Simulation summary

PBEsol+SOC predicts that the (10-10) hexagonal MgGdAg surface (No. 189) (t_film = 6.6 Å) (remark: not the ground state; doubtful: the cell's symmetry or starting geometry may have kept it from a lower structure) has a work function φ of 3.25 eV. DFT-r2SCAN predicts that the (10-10) trigonal Pt3Pd2Zn4 surface (No. 164) (t_film = 11.1 Å) has a work function φ of 4.82 eV. DFT-r2SCAN gives the (110) cubic MgFeIr2 surface (No. 225) (t_film = 8.5 Å) (remark: doubtful) a work function φ of 4.53 eV. DFT-HSE06 predicts that a (10-10)-oriented film of ScAuSn (roughly 8 angstroms thick, using the ordered phase's crystallographic axes, outermost gold atoms replaced by copper) has a work function φ of 4.29 eV. DFT-HSE06 gives the (11-20) surface of SrLaTeSe (R3m) (4.4 Å film) a work function φ of 2.35 eV. HISS+SOC predicts that the (110) cubic HfPtNiIn surface (No. 216) (t_film = 4.5 Å) has a work function φ of 4.32 eV. DFT-r2SCAN gives the (101) surface of Sc5PtIn4 (P4/mmm) (9.6 Å film) a work function φ of 3.53 eV. DFT-r2SCAN predicts that the (001) monoclinic Cu4Al surface (No. 11) (t_film = 12.7 Å) has a work function φ of 4.50 eV. HISS+SOC gives a (110)-oriented film of Sc3AuAl2 (around 10 angstroms thick, outermost aluminum swapped out for zinc) (remark: doubtful: this k-mesh is coarse for a metal) a work function φ of 3.78 eV. DFT-PBEsol predicts that a (11-20)-oriented film of Y2PtTe (roughly 10 angstroms thick, using the ordered phase's crystallographic axes, outermost platinum atoms replaced by tin) has a work function φ of 3.81 eV. r2SCAN+SOC gives the (11-20) hexagonal TaSnSe2 surface (No. 187) (t_film = 6.8 Å) a work function φ of 4.39 eV. DFT-HSE06 predicts that the (110) cubic MnIrCoAl surface (No. 216) (t_film = 8.3 Å) (remark: doubtful) has a work function φ of 4.55 eV. rMGGAC gives a sheet of H2CoO2 (P-3m1) (2 layers) (remark: doubtful: the run may have ended in a false, metastable or unconverged electronic or spin state) a work function φ of 1.71 eV. DFT-r2SCAN gives the (001) surface of FePTe (P21/c) (5.5 Å film) a work function φ of 4.52 eV. r2SCAN+rVV10 predicts that the (110) surface of LiZrRhSn (F-43m) (6.8 Å film) has a work function φ of 3.29 eV. rev-vdW-DF2 predicts that the (010) orthorhombic Sr2Cu surface (No. 62) (t_film = 8.6 Å) has a work function φ of 2.77 eV. DFT-r2SCAN predicts that the (010) surface of NbWAl6 (C2/m) (7.7 Å film) has a work function φ of 4.46 eV. TASK gives the (010) orthorhombic TeSe surface (No. 19) (t_film = 9.9 Å) (remark: doubtful) a work function φ of 4.79 eV. DFT-r2SCAN gives the (100) orthorhombic TaNb2Ru5 surface (No. 55) (t_film = 5.4 Å) a work function φ of 4.17 eV. r2SCAN+D3(BJ) gives the (10-10) hexagonal Mg3Y3Rh2Zn surface (No. 189) (t_film = 12.8 Å) a work function φ of 3.11 eV. DFT-HSE06 gives the (100) tetragonal HfRuPdGa surface (No. 119) (t_film = 8.4 Å) a work function φ of 4.06 eV. HSE12 predicts that the (100) tetragonal Nb6WRh surface (No. 139) (t_film = 9.1 Å) has a work function φ of 4.42 eV. r2SCAN+D3(BJ)-ATM predicts that the (110) tetragonal ZnAl3 surface (No. 123) (t_film = 6.0 Å) has a work function φ of 4.57 eV. DFT-r2SCAN predicts that the (11-20) surface of Li2UN2 (P-3m1) (6.9 Å film) has a work function φ of 2.45 eV. MS-PBEl gives the (100) surface of BaAu2GaSi (P4/nmm) (9.1 Å film) a work function φ of 3.46 eV. DFT-r2SCAN gives the (100) tetragonal GdCoSi3 surface (No. 107) (t_film = 6.0 Å) a work function φ of 4.17 eV. DFT-PBEsol gives Se-site Br (Br_Se) (next to 3 Bi) in a sheet of Ge2Bi2Se5 (doped with 5% bromine) (remark: doubtful) a work function φ of 4.42 eV. DFT-PBEsol predicts that the (010) orthorhombic HfZr3NbN5 surface (No. 44) (t_film = 4.5 Å) has a work function φ of 2.87 eV. DFT-r2SCAN predicts that the (100) triclinic Ta8Nb5 surface (No. 2) (t_film = 10.5 Å) has a work function φ of 4.10 eV. DFT-r2SCAN gives the (11-20) trigonal Ta10Ge7 surface (No. 162) (t_film = 7.7 Å) a work function φ of 4.17 eV. rVV10 predicts that an ultrathin sheet of monoclinic MnPSe4 (No. 12) (1-layer slab) has a work function φ of 5.34 eV. DFT-HSE06 predicts that the (11-20) rhombohedral Ba5Sr2 surface (No. 166) (t_film = 10.2 Å) has a work function φ of 2.41 eV.